Calculated properties

orthorhombic CuSnO$_2$ (No. 74) | DFT (LDA) (remark: not the ground state; doubtful: it includes the strain energy of another functional's geometry) | enthalpy of formation -0.96 eV atom⁻¹
orthorhombic PbCd$_2$SnTe$_4$ (No. 47) | LAK (remark: doubtful: it includes the strain energy of another functional's geometry) | enthalpy of formation -0.31 eV atom⁻¹